{"compound": "triclinic Sn2Zn3Te2O3", "space_group": "P1", "method": "r²SCAN", "hole effective mass (harmonic mean over directions) [mₑ]": 0.344}